According to HSE06, Rb4GeO3(O2) (space group P-1) has an energy of formation of -1.43 eV/atom.

At the r2SCAN level, rhombohedral As₂Hf₅N₄ (space group R3̄m) shows an energy of formation of -1.46 eV/atom.

At the r2SCAN level, rhombohedral N₆O₃Zr₈ (space group R3̄m) shows an energy of formation of -2.30 eV/atom.

According to r2SCAN+rVV10, Cs2SiF6 (space group Fm-3m) has an energy of formation of -3.48 eV/atom. In experiments on it, the formation enthalpy is -2801 kJ/mol (298 K).

At the r2SCAN+rVV10 level, tetragonal AlGaIn₄Li₂Sb₄Te₄ (space group P4̄2m) shows an energy of formation of -0.47 eV/atom.

At the HSE06 level, rhombohedral NaS₂Sc (space group R3̄m) shows an energy of formation of -1.95 eV/atom.

At the r2SCAN level, rhombohedral MgAl₂O₄ (magnesium aluminate) (space group R3̄m) shows an energy of formation of -3.09 eV/atom. Measurements on MgAl2O4 (Fd-3m) find a formation enthalpy of -3.4041 eV/atom (298.15 K, oxide melt solution calorimetry).

According to r2SCAN, rhombohedral Al₇Fe₃₂Ga₄Si₂₁ (space group R3m) has an energy of formation of -0.22 eV/atom.

At the r2SCAN+rVV10 level, trigonal Na₂Sc₃Te₄ (space group P3̄m1) shows an energy of formation of -1.21 eV/atom.

According to r2SCAN+rVV10, CsThAgPo3 (space group Cmcm) has an energy of formation of -0.96 eV/atom.

According to PBEsol, HfVSi (space group Pnma) has an energy of formation of -0.76 eV/atom.

At the r2SCAN level, monoclinic Ni₈Se₁₅Si (space group Cm) shows an energy of formation of -0.30 eV/atom.

According to r2SCAN, triclinic As₃Be₂SbSi₂ (space group P1) has an energy of formation of -0.19 eV/atom.

According to r2SCAN+rVV10, orthorhombic Ga₂LiNaTe₅Zn (space group P2₁2₁2₁) has an energy of formation of -0.65 eV/atom.

At the r2SCAN level, orthorhombic CdN₂Si (space group Pna2₁) shows an energy of formation of -0.73 eV/atom.

According to r2SCAN, hexagonal Co₅Fe₃Sc₄ (space group P6̄m2) has an energy of formation of -0.25 eV/atom.

According to r2SCAN, monoclinic O₉ScV₃ (space group C2/c) has an energy of formation of -2.79 eV/atom.

At the PBEsol level, hexagonal Bi₃Ir₃O₂Zr₁₀ (space group P6̄2m) shows an energy of formation of -1.01 eV/atom.

According to r2SCAN+rVV10, Sc4Se5S (space group F222) has an energy of formation of -2.01 eV/atom.

According to r2SCAN, monoclinic AuBi₃Pd (space group P2₁/m) has an energy of formation of -0.08 eV/atom.

At the r2SCAN+rVV10 level, CsNbWO5F2 (space group Pmm2) shows an energy of formation of -2.83 eV/atom.

At the r2SCAN level, hexagonal AsLiSr (space group P6̄m2) shows an energy of formation of -1.17 eV/atom.

According to r2SCAN, trigonal B₃Cs₂N₃O (space group P321) has an energy of formation of -1.28 eV/atom.

According to r2SCAN+rVV10, rhombohedral Ca₂Hg₂N (space group R3̄m) has an energy of formation of -0.74 eV/atom.

At the HSEsol level, cubic BiLa₃O₆ (space group Ia3̄) shows an energy of formation of -2.96 eV/atom.

According to r2SCAN+U, triclinic CuMg₈Mn₇O₂₄ (space group P1̄) has an energy of formation of -2.24 eV/atom.

According to r2SCANh, CaC2-III (space group C2/m) has an energy of formation of -0.14 eV/atom. Measurements on CaC2 (tetragonal, I4/mmm) find a formation enthalpy of -14.1 kcal/mol, or -0.204 eV/atom.

At the r2SCAN level, monoclinic NbO₄V₄ (space group C2/m) shows an energy of formation of -1.87 eV/atom.

According to r2SCAN, tetragonal CaGe₅Th₄ (space group I4/m) has an energy of formation of -0.75 eV/atom.

At the r2SCAN level, tetragonal Au₂Ir₄KLu₂Sc₃ (space group P4/mmm) shows an energy of formation of -0.91 eV/atom.

According to r2SCAN, tetragonal GeSi₃W₂ (space group P4/nmm) has an energy of formation of -0.19 eV/atom.

According to r2SCANh, Hf11SnN16 (space group P-4) has an energy of formation of -1.59 eV/atom.